First-principles data

formula, system, method, remark, log10 of the desorption rate constant of the gaseous product in s⁻¹ at 250 °C, log10 γ (γ = reaction probability per collision) at 250 °C
amorphous SiO2 with 4.1×10¹⁴ OH/cm², "reaction O-H* + RuCp2 → O-Ru(C5H5)* + CpH (RuCp2 = bis(cyclopentadienyl)ruthenium) at a full inhibitor layer of acetic acid (bound by AcOH + OH* → C2H3O2* + H2O; 3.4 per nm²), less one molecule per cell,, at a gas pressure of 10 Pa, in a 1.45 nm² simulation cell", transition-state theory on r²SCAN+rVV10, not checked against measurements; one patch of a glass that a learned potential made; the slab has a lower form; with estimated vibrations, 6.5, -21.4